Calculated properties

Crystal & Space group & Theory & Bulk modulus B [GPa] \\
\hline
Ti$_{11}$Zr$_2$Hf$_2$Cs$_8$GeO$_{35}$Te & P1 & r2SCAN & 47 \\
zinc germanium dinitride & Pca2$_1$ & r2SCAN & 187 \\
ordered BaHf$_{0.5}$Ti$_{0.5}$O$_3$ & Fm$\bar{3}$m & r²SCAN+U & 176 \\
Pt4BeZn3 & P4/mmm & r2SCAN & 205 \\
Ni$_4$Y$_7$Sb$_3$Te$_6$ & P31m & r²SCAN+rVV10 & 52 \\
Pd$_3$CaO$_4$ & Pm$\bar{3}$n & r2SCAN & 184 \\
HfCaTeO$_6$ & P312 & r²SCAN+rVV10 & 110 \\
AlFeW$_9$ & Cmmm & r2SCAN & 269 \\